GGA-PBEsol gives the band of the O-H stretch of hydrogen-bonded OH bonded to two Hf (3 modes per cell) at the reacting site before the step N-H* + MoO2Cl2 → N-MoO2Cl* + HCl on aminated m-HfO2(001) (bridging NH2: 3.8 nm⁻², bridging OH: 3.8 nm⁻²) (1.1 nm² surface cell) an average length of the bonds undergoing the stretching vibration of 1.020 Å.

transition-state theory on r2SCAN+rVV10 predicts that the reaction O-H* + (O)2Al(OiPr)* → (O)3Al* + iPrOH (later ligand exchange; following O-H* + AlMe2(OiPr) → O-AlMe(OiPr)* + CH4 and then O-H* + O-AlMe(OiPr)* → (O)2Al(OiPr)* + CH4; the grafted Al is bonded to two O and one OH of the surface) on hydroxylated α-Al2O3(0001), with 15.3 bridging OH per nm² (1.37 nm² cell) (remark: this method missed its lab check on barriers; the products lie above the transition state) has a log10 of k in 1/s for the activated step at a temperature of 100 °C of 4.4, a log10 of k in 1/s for the activated step at a temperature of 200 °C of 6.2, a log10 of k in 1/s for the activated step at a temperature of 300 °C of 7.3 and a log10 of k in 1/s for the activated step at a temperature of 400 °C of 8.2.